Within AM05, TaHf4VC3 in P3m1 is found to have a net spin moment of 0.00 μB/atom.

Na4RaP2 in R-3m was studied in hybrid DFT (HSE06), where its calculated Eg^dir equals 1.356 eV.

Pd3PtGe4 in Pm was studied in PET-MAD-S 1.6 (machine-learned potential) (remark: without LO-TO splitting), where its top zone-centre optical mode equals 229 cm^-1.

BaSrZn4In2Ga2 in Amm2, No. 38 (on the lattice of BaSrMg4In2Ga2) was studied in DFT (r2SCAN), where its softest optical mode frequency at q = 0 (negative if unstable) equals 19.57 cm^-1.